{"compound": "reaction HI* + F* → HF* + I* on Mo(110) precovered with 10.7 F per nm²", "system": "supercell area of 1.12 nm²", "method": "harmonic transition-state theory on RPBE//rev-vdW-DF2", "remark": "an adsorbed state may be short-lived; the layer rearranges into a higher form than its reference, and a lower one may exist; the layer has a lower arrangement that the search missed", "lg(kf/s⁻¹) at 200 °C, site-normalised, unit coverages": 9.1, "lg(kf/s⁻¹) at 300 °C, site-normalised, unit coverages": 9.7, "lg(kf/s⁻¹) at 400 °C, site-normalised, unit coverages": 10.1, "log10 of the site-normalized backward rate constant in s⁻¹ at unit coverages, 300 °C": 1.8}
{"compound": "gaseous TeH(SH)", "system": "name: hydrido(sulfanyl)tellurium", "method": "G0W0@ωB97X-D3(BJ)//ωB97X-D3(BJ)", "binding energy of the occupied level numbered 1 from the HOMO, degenerate sets counted once [eV]": 8.7}
{"compound": "a free-standing (101) film of 6 cation layers cut from tetragonal (P42/nmc) Hf0.5Zr0.5O2", "system": "indexed on a 3.6 × 3.6 × 5.2 Å cell, Hf and Zr in alternate planes, bare, doped with 1 Be for Hf and 1 O vacancy per 45 Å² cell, dopants in the middle layers", "method": "one-shot HSE06 on r²SCAN+rVV10 orbitals and geometries", "remark": "not checked against measurements; the doped film is only metastable; includes a rearrangement of a face", "solution energy per Be, taking up wurtzite BeO and giving off monoclinic HfO2 [eV per Be]": 2.241}
{"compound": "wurtzite ZnS with Cd on 4.17% of the cation sites", "system": "stress-free, one quasi-random Zn46Cd2S48 cell, single domain", "method": "r²SCAN+rVV10", "remark": "not checked against measurements", "piezoelectric modulus d33 [pm/V]": 2.5, "piezoelectric modulus d31 [pm/V]": -1.6, "piezoelectric modulus d15 [pm/V]": -4.8, "effective piezoelectric coefficient d33,f of a clamped film along c [pm/V]": 1.49}
{"compound": "the transition state for diffusion of S into the Si-terminated IrSi(011) surface", "system": "axes b < a < c, 1.3 S atoms/nm², between its most stable site up to 2.15 Å deep and that 2.15 to 4.3 Å deep", "method": "rev-vdW-DF2", "remark": "a whole plane shifted sideways, so it may depend on the slab's size", "lower of the two S vibrational frequencies perpendicular to the path (host atoms fixed) [1/cm]": 193, "frozen-host vibration frequency of the sulfur atom for the harder of its two modes transverse to the path [1/cm]": 444}
{"compound": "3R-MoS2", "space_group": "R3m, #160", "system": "substitutional Pt on the Mo site", "method": "HSE06 hybrid DFT", "ZPL position for electron capture by a center of charge 0 [eV]": 0.76, "relaxation energy for electron capture in charge state 0 [eV]": 0.07, "free-to-bound emission peak (radiative electron capture, initial q = 0) [eV]": 0.70, "PL FWHM (300 K, electron capture, initial charge 0) [eV]": 0.14}
{"compound": "m-ZrO2", "system": "Ti-N pair (Ti_Zr–N_O), charge +3, at a 3-fold site of O, C1 symmetry, local vibrational mode: the only one", "method": "r2SCAN meta-GGA", "fraction of the mode's kinetic energy localized on the defect's N atom": 0.56, "modal KE fraction (O neighbour, 1.43 Å from defect N)": 0.26, "modal KE fraction (O neighbour, 1.45 Å from defect N)": 0.16}
{"compound": "4H-SiC", "system": "Be-B pair (Be_Si–B_Si), energetically preferred configuration in each charge state", "method": "DD-r²SCAN", "remark": "the pair may not be bound; not checked against measurements", "lowest diagonal component of the elastic dipole tensor in its principal axes, for charge state -2 and a Fermi level at the valence band edge (positive if it swells the crystal) [eV]": -12.0, "P2 (principal elastic dipole components ordered P1 ≤ P2 ≤ P3, positive = expansive), q = -2, EF = E_VBM [eV]": -10.0, "largest principal value of the elastic dipole tensor in charge state -2 with the Fermi level at the VBM (positive for lattice expansion) [eV]": -2.6}